[DFT-PBEsol] YIn2AlP4 [I4/mmm, tetragonal]: DOS within ~0.2 eV of E_F = 0.317 states/eV per atom
[DFT-r2SCAN] SrCu2Si2 [I4/mmm], at 16 GPa: DOS within ~0.2 eV of E_F = 0.280 states/eV per atom
[BEEF-vdW] Ag5Cu4 [I4/mmm, tetragonal]: DOS within ~0.2 eV of E_F = 0.294 states/eV per atom
[DFT (LDA)] PdTaF6 [Fm-3m]: DOS within ~0.2 eV of E_F = 0.946 states/eV per atom
[DFT (LDA)] RhNi3 [Pmmn, orthorhombic]: DOS within ~0.2 eV of E_F = 1.553 states/eV per atom, spin polarisation of the electronic states near the Fermi level = -50.12 %, largest on-site spin moment = 0.767 μ_B
[DFT-HSE06] Rh5Al3 [Cmmm, orthorhombic], +1% biaxial strain in the (010) plane: DOS within ~0.2 eV of E_F = 0.326 states/eV per atom, strain energy E_s = 3.312 meV/atom, average in-plane normal stress (+ tensile, − compressive) = 3.808 GPa
[DFT-r2SCAN] HfZnBi [I4/mmm], +1.5% shear strain between [110] and [001]: DOS within ~0.2 eV of E_F = 0.433 states/eV per atom, strain energy E_s = 0.598 meV/atom, tangential stress = 0.574 GPa
[DFT-r2SCAN] Ca2AgGe2 [C2/m, monoclinic]: DOS within ~0.2 eV of E_F = 0.306 states/eV per atom
[DFT-PBEsol] Ba2PtO2F2 [I4/mmm, tetragonal], -3.6% biaxial strain in the (110) plane: DOS within ~0.2 eV of E_F = 0.412 states/eV per atom, strain energy E_s = 21.66 meV/atom, average in-plane normal stress (+ tensile, − compressive) = -5.584 GPa
[DFT-PBEsol] Ti6Ga2C [I4/mmm, tetragonal], on the lattice of V6Ga2C: DOS within ~0.2 eV of E_F = 1.119 states/eV per atom
[MS2] Ti6CoS2 [P-62m]: DOS within ~0.2 eV of E_F = 0.619 states/eV per atom
[DFT-HSE06] CrRu2Rh6 [C2/m, monoclinic], +2.4% biaxial strain in the (001) plane: DOS within ~0.2 eV of E_F = 0.790 states/eV per atom, strain energy E_s = 26.60 meV/atom, average in-plane normal stress (+ tensile, − compressive) = 12.62 GPa